orthorhombic Na$_2$PtSe$_2$ (Cmc2$_1$)
functional: HSE06+D3
volume: 21 Å³/atom

Lu2SnO5 (Cmcm)
functional: r²SCAN+rVV10
volume: 15 Å³/atom

LiBaAs (P-6m2)
functional: DFT-r2SCAN
volume: 27 Å³/atom

Ba2LaNi3O7 (Pmmm)
functional: DFT-r2SCAN
volume: 14 Å³/atom